First-principles data

| Formula | Case | Functional | Remark | Result |
|---|---|---|---|---|
| Mo growth on the Mo(110) surface by thermal ALD with Mo(acac)3/HI/H<sub>2</sub> cycles | doses: 10 Pa for 2 s then 100 Pa for 10 s then 100 Pa for 10 s, with 5 s purges, acac: acetylacetonate | a mean-field microkinetic model on r2SCAN+rVV10//rev-vdW-DF2 (worse than guessing on published processes) | this model missed its lab check; the precursor already loosens a ligand as it lands; the model has no sink for the precursor's carbon, so any that stays limits growth; no growth of Mo, with solid MoC favoured; that may be false, as this functional puts deposition too far uphill | net growth per cycle (GPC) of Mo at 100 °C 0.00 atoms/nm²; net growth per cycle (GPC) of Mo at 200 °C 0.00 atoms/nm²; net growth per cycle (GPC) of Mo at 300 °C 0.00 atoms/nm²; net growth per cycle (GPC) of Mo at 400 °C 0.00 atoms/nm² |
| thermal atomic layer deposition of MoSi<sub>2</sub> from MoO<sub>2</sub>Cl<sub>2</sub>, followed by SiCl<sub>4</sub> and then H<sub>2</sub>, on the Si-terminated (112) surface of tetragonal MoSi<sub>2</sub> | doses: 10 Pa for 2 s then 100 Pa for 10 s then 100 Pa for 10 s, with 5 s purges | a mean-field microkinetic model on optB88-vdW//rev-vdW-DF2 (worse than guessing on published processes) | this model missed its lab check; some by-products' volatility is assumed; saturation is unsure, as dense layers rebuild the surface; no growth of MoSi2, with solid SiO2 favoured; that may be false, as this functional puts deposition too far uphill | net growth per cycle (GPC) of Mo at 100 °C 0.00 atoms/nm²; net growth per cycle (GPC) of Si at 100 °C 0.00 atoms/nm²; net growth per cycle (GPC) of Mo at 200 °C 0.00 atoms/nm²; net growth per cycle (GPC) of Si at 200 °C 0.00 atoms/nm²; net growth per cycle (GPC) of Mo at 300 °C 0.00 atoms/nm²; net growth per cycle (GPC) of Si at 300 °C 0.00 atoms/nm² |